When La₄S₅O (No. 8) is calculated with PBEsol (remark: doubtful: it includes the strain energy of another functional's geometry), the E_f is -2.45 eV atom⁻¹.

When GaPdLiCl₆ (No. 163) is calculated with PET-MAD-S 1.6 (machine-learned potential), the E_f is -1.13 eV atom⁻¹.

When a sheet of Sb4S3Se3 is calculated with PBE, the E_f is -0.23 eV atom⁻¹.

We ran LDA on Sn₃C₅ (No. 215) and found that its E_f is 1.22 eV atom⁻¹.

When ReW₃Se₂Te₆ (No. 6) is calculated with optB88-vdW, the E_f is -0.07 eV atom⁻¹.

When a sheet of TaWS2Te2 is calculated with r²SCAN+rVV10 (remark: doubtful: it includes the strain energy of another functional's geometry), the E_f is -0.53 eV atom⁻¹.

When SrLi₄Se₂Br₂ (No. 123) is calculated with PW91 (remark: doubtful: it includes the strain energy of another functional's geometry), the E_f is -1.65 eV atom⁻¹.

We ran PBEsol on ZnCa₃O₄ (No. 166) (remark: doubtful: it includes the strain energy of another functional's geometry) and found that its E_f is -2.60 eV atom⁻¹.